Calculated properties

At the rev-vdW-DF2 level, HCOOH(ads) on Mo(110) with an initial EtCp coverage of 2.3 per nm² (1.75 nm² cell) (remark: this method missed its lab check on clean surfaces) shows an adsorption energy (negative values indicate binding) of -1.48 eV.